PET-MAD, by classical dynamics predicts that monoclinic Ag3KS2 in C2/m, no. 12 (element: Ag, temperature: 600, vacancies: 0) (remark: an upper limit) has a log10 of Ag's tracer diffusion coefficient (or its upper limit) at 600 K in the perfect crystal, in dynamics under a universal potential of -8.43 cm²/s and a log10 of Ag's ionic conductivity (or its upper limit) at 600 K in the perfect crystal, in dynamics under a universal potential of -3.20 S/cm.
PET-MAD, by classical dynamics gives orthorhombic Mg2AgKCl6 in Pmc21, no. 26 (element: Ag, temperature: 600, vacancies: 0) (remark: an upper limit) a log10 of Ag's tracer diffusion coefficient (or its upper limit) at 600 K in the perfect crystal, in dynamics under a universal potential of -7.69 cm²/s and a log10 of Ag's ionic conductivity (or its upper limit) at 600 K in the perfect crystal, in dynamics under a universal potential of -3.59 S/cm.